Computed values

At the HSE06 on r²SCAN geometries level, a hydroxyl's O at interstitial H (charge -1; with two electrons trapped on metals) in non-crystalline In–Ga–Zn oxide with [In]:[Ga]:[Zn] = 1:1:2 (remark: such values missed their lab check; a learned potential made the glass; most sites may ionize in a larger cell; some sites aren't minima in HSE06; most sites include a lasting rearrangement of the glass; most sites are probably less stable than at charge +1) shows an average absolute ¹⁷O quadrupole coupling constant C_Q for 33 sites of 5.49 MHz, a min abs(C_Q) of ¹⁷O over 33 sites of 2.81 MHz, a highest absolute value of C_Q(¹⁷O) across 33 sites of 7.30 MHz, a site-to-site variation in the absolute ¹⁷O quadrupole coupling constant C_Q (1σ, 33 sites) of 1.03 MHz, an average absolute ¹⁷O quadrupole coupling constant C_Q for the 3 sites where O is bonded to 1 Ga and 1 Zn of 5.92 MHz and an average absolute ¹⁷O quadrupole coupling constant C_Q for the 3 sites where O is bonded to 2 In and 1 Ga of 4.93 MHz.